{"compound": "W atom inserted into amorphous TiO₂", "system": "charge state q = +6, lowest-energy site per supercell, averaged over supercells", "method": "r²SCAN", "remark": "this method missed its lab check; a learned potential made the glass", "distance from W to its nearest atom [Å]": 1.75}